gaseous AlMe2(OMe), name: methoxodimethylaluminium
functional: binary-encounter-Bethe (BEB) theory on G0W0 levels//ωB97X-D3(BJ)
remark: not checked against measurements
total ionisation cross section σ_ion for 100 eV electrons: 13.9 Å²
total ionisation cross section σ_ion for 200 eV electrons: 11.0 Å²
total ionisation cross section σ_ion for 500 eV electrons: 6.38 Å²
total ionisation cross section σ_ion for 1000 eV electrons: 3.86 Å²

monoclinic HfO2 (P21/c), complex formed by Y incorporated on the Hf sublattice and Ta incorporated on the Hf sublattice (YHf–TaHf), charge -1, spin 1/2, about C1 symmetry, nucleus: O with 3 Hf at 2.11 to 2.28 Å and 1 Ta at 2.21 Å, 2.21 Å from the atom with the most spin
functional: HSE06
remark: the sign means little, as η is near 1
CQ(¹⁷O): -1.13 MHz
quadrupolar asymmetry parameter ηQ: 1